Calculated properties

We ran PBEsol+DMFT at 600 K with a fixed double counting on TiFeSb (titanium iron antimonide) (F-43m) (double counting: fixed, kelvin: 600) and found that its minimum of the magnetic-ion character at the VBM and at the CBM (DMFT, 0 if gapless or if the gap is set by a wide band) is 0.0 %.
When Sr2CoO4 (I4/mmm) (double counting: following, kelvin: 600) is calculated with PBEsol+DMFT at 600 K, the minimum of the magnetic-ion character at the VBM and at the CBM (DMFT, 0 if gapless or if the gap is set by a wide band) is 0.0 %.